DFT results

Formula	Symmetry	Case	Functional	Remark	Result
tetragonal ZrO2	-	platinum at an interstitial site (Pt_i)	r2SCAN with HSE06 band edges	further charges may be stable	emission width at 300 K (electron capture at charge +4) 0.81 eV
Ge(TeO3)2	P21/c, #14	nitrogen-for-oxygen substitution (N_O), Wyck. 4e, frac. coords [0.29, 0.15, 0.99]	r2SCAN with HSE06 band edges	-	emission width at 300 K (electron capture at charge 0) 0.66 eV